Calculations on a (0 1 0)-oriented surface of monoclinic Sc₄AlGaN₆ [C2/m] (film thickness 4.6 Å) with DFT (r2SCAN) yield a γ_surf of 3.21 J m⁻².
Calculations on wurtzite CdS [P6₃mc] with DFT (PBE) yield a calculated direct band gap of 1.204 eV. Measurements on it find a band gap of 2.5 eV (298 K).
With PBE+D3(BJ), we obtain for a 2D form of rhombohedral ZrSSe [R3m] (3 monolayers) (remark: doubtful) an E_vac − E_VBM of 6.30 eV.
Calculations on a neutral silicon monovacancy (site 1 of 2) in tetragonal LuSi₂TaO₈ [I4̄] (24-atom supercell) with HSE06@PBE yield a calculated largest energy gap near the Fermi level of 3.057 eV, a calculated E_LUMO − E_HOMO of 2.420 eV, a total spin magnetic moment of the cell of 4 μB and a maximum spin magnetic moment on a single atom of 0.436 μB.